DFT results

Crystal & Space group & System & Theory & Remark & Result \\
\hline
Ge1 N4 Si2 & P21/m, monoclinic & neutral V_N (site 3 of 4), relative to the pure elements, supercell of 28 atoms & DFT (PBE) & doubtful: it includes the strain energy of another functional's geometry & formation energy 5.08 eV \\
Hf2ZrTiN4 & Pmmm & Cl substituting for N (next to 4 Hf and 2 Ti), 1 in 16 & DFT (PBEsol) & - & D(E) averaged from about 0.4 eV below to about 0.4 eV above EF 0.347 states/eV per atom \\